| Formula | Space group | Case | observed | Theory | Remark | Result |
|---|---|---|---|---|---|---|
| Mg14InSn | P4/mmm, no. 123 | neutral point defect Va_{Mg} (site 1 of 5), 32-atom cell | - | TM | doubtful | electronic DOS in a window of about ±0.4 eV centered on the Fermi energy 0.397 states/eV per atom |
| Fe5Si | P-3m1 | (11-20) surface, 5.9 Å film | - | HSE06 hybrid DFT | - | total magnetic moment per atom 2.3 Bohr magnetons per atom |
| MgLa2P2 (101) surface | P4/mbm, no. 127 | 10.6 Å film | - | HSE06 hybrid DFT | doubtful: it includes the strain energy of another functional's geometry | surface energy per unit area 1.4 J m-2 |
| Sc4HfN4 | R-3m, no. 166 | - | - | MACE-MPA-0 (machine-learned potential) | - | enthalpy of formation -1.8 eV atom⁻¹ |
| Pt4NiAg (110) surface | P4/mmm, no. 123 | 7.8 Å film | - | r2SCAN meta-GGA | doubtful: it includes the strain energy of another functional's geometry | surface energy per unit area 2.0 J m-2 |
| Cu2HfAs2 | P-3m1, no. 164 | neutral point defect Li_{i}, 30-atom cell, from the pure elements | - | TM | doubtful: it includes the strain energy of another functional's geometry | formation energy -0.6 eV |
| W2Fe3P | P63/mmc, no. 194 | - | - | PBEsol+DMFT | - | largest long-lived d-shell local moment in the paramagnetic state 0.803 μB; maximum instantaneous local moment of a d shell 1.912 μB |
| URh2Ge2 | P4/nmm | - | URh2Ge2 (phase not stated): band gap = 0 eV (a metal, no gap) | rev-vdW-DF2 | not the ground state | computed band gap 0.0 eV |
| Ni3Si | P63/mmc | - | - | GGA-PBEsol | - | electronic DOS in a window of about ±0.4 eV centered on the Fermi energy 0.782 states/eV per atom |
| LaRhPdIn2 | P4/nmm | - | - | OFR2 | doubtful: it includes the strain energy of another functional's geometry | enthalpy of formation -0.6 eV atom⁻¹ |
| chalcopyrite silver aluminum diselenide | I-42d, no. 122 | point defect Ge_{Al}, 1 in 10 | undoped AgAlSe2 (chalcopyrite, I-42d): band gap = 2.55 eV | r2SCAN+D3(BJ) | - | computed largest energy gap near the Fermi level 0.776 eV; computed highest occupied to lowest unoccupied eigenvalue gap 0.087 eV |
| Mg3Se2Te | Cc, no. 9 | - | - | GGA-PBEsol | without LO-TO splitting | highest optical phonon frequency at Γ 291 cm-1 |
| CsHg2TlTe2Se2 | C2, no. 5 | - | - | vdW-DF2 | doubtful: it includes the strain energy of another functional's geometry | alloy formation enthalpy from the I222 parent compounds CsHg2TlTe4 and CsHg2TlSe4 6.801 meV per atom |
| Sc2ZnN (001) surface | Cmcm, no. 63 | 13.3 Å film | - | HSE06 hybrid DFT | - | computed band gap 0.0 eV |
| NiZrGeAs | P4/nmm | Pt substituting for Ni, 1 in 8 | - | DFT-LDA | - | electronic DOS in a window of about ±0.4 eV centered on the Fermi energy 0.609 states/eV per atom; electron spin polarization in an energy window around EF -6.08 %; largest on-site spin moment 0.199 μB |
| B4PAsSb2 | Pmm2, no. 25 | point defect Se_{As}, 1 in 8 | - | HSE06 hybrid DFT | doubtful: it includes the strain energy of another functional's geometry | energy of substitution 1.8 eV |